formula  case  theory  remark  ¹⁷O QCC (C_Q) [MHz]
amorphous InGaZnO₄ quenched at 270 K/ps  O atom (bonded to 1 In and 3 Zn; 2.71 Å from the defect) at an O vacancy (charge 0; the missing O was bonded to 1 In, 1 Ga and 2 Zn; nearest metals Ga at 1.5 Å, In at 1.9 Å, Zn at 2.2 Å, Zn at 2.5 Å and In at 3.5 Å)  HSE06 on r²SCAN geometries  such values missed their lab check; a learned potential made the glass  1.83